{"compound": "bare, unpassivated (1̄11) surface of the monoclinic polymorph of HfO₂", "system": "surface Hf atom (bonded to 6 O, and to N of the adsorbate; 1.3 Å below the adsorbate-free surface's top heavy atom) beside reacted trisilylamine (split into SiH3 (on O) and H6NSi2 (on Hf)), surface coverage 0.76 nm⁻²", "method": "PBEsol ΔSCF on r2SCAN+rVV10 geometries", "remark": "its lab check passed, but had no case like this; other products may be lower; less sure for a transition metal in a compound", "E_B(Hf 4f7/2) − E_B(substrate Hf 4f7/2) [eV]": -0.24}